r2SCAN predicts that the 119Sn Mössbauer resonance in Sc₄SnN₂S (P6̄m2) has a Sn isomer shift relative to CaSnO₃ or SnO₂ of 2.13 mm/s, a quadrupolar splitting for Sn of 2.76 mm/s, a principal component of the electric field gradient at the tin site of -33.3 ×10²¹ V/m² and a η_Q(Sn) of 0.00.
r2SCAN gives the 119Sn Mössbauer resonance in TlAlSn₂F₈ (P1̄) a Sn isomer shift relative to CaSnO₃ or SnO₂ of 3.56 mm/s, a quadrupolar splitting for Sn of 1.42 mm/s, a principal component of the electric field gradient at the tin site of -17.1 ×10²¹ V/m² and a η_Q(Sn) of 0.16.
r2SCAN predicts that the 119Sn Mössbauer spectrum of PuIrSn (P-62m) has a Sn isomer shift relative to CaSnO₃ or SnO₂ of 1.66 mm/s.
r2SCAN predicts that the 119Sn Mössbauer spectrum of Mn2HfSnO6 (R3) has a Sn isomer shift relative to CaSnO₃ or SnO₂ of 0.11 mm/s, a quadrupolar splitting for Sn of -0.11 mm/s, a principal component of the electric field gradient at the tin site of 1.34 ×10²¹ V/m² and a η_Q(Sn) of 0.00.
r2SCAN predicts that the 119Sn Mössbauer spectrum of Sr2NiSn6 (P-3m1) has a Sn isomer shift relative to CaSnO₃ or SnO₂ of 2.35 mm/s, a quadrupolar splitting for Sn of 0.80 mm/s, a principal component of the electric field gradient at the tin site of -9.23 ×10²¹ V/m² and a η_Q(Sn) of 0.51.
r2SCAN gives the 119Sn Mössbauer resonance in Mg₃Ni₈Sn (R3m) a Sn isomer shift relative to CaSnO₃ or SnO₂ of 1.63 mm/s, a quadrupolar splitting for Sn of -0.13 mm/s, a principal component of the electric field gradient at the tin site of 1.60 ×10²¹ V/m² and a η_Q(Sn) of 0.00.
r2SCAN gives the 119Sn Mössbauer resonance in SnV(PO₄)₂ (P2₁/m) a Sn isomer shift relative to CaSnO₃ or SnO₂ of 0.11 mm/s, a quadrupolar splitting for Sn of 0.68 mm/s, a principal component of the electric field gradient at the tin site of -7.27 ×10²¹ V/m² and a η_Q(Sn) of 0.92.
r2SCAN+rVV10 predicts that the 119Sn Mössbauer resonance in RbInSnCl₆ (P312) has a Sn isomer shift relative to CaSnO₃ or SnO₂ of 4.41 mm/s, a quadrupolar splitting for Sn of -0.20 mm/s, a principal component of the electric field gradient at the tin site of 2.45 ×10²¹ V/m² and a η_Q(Sn) of 0.00.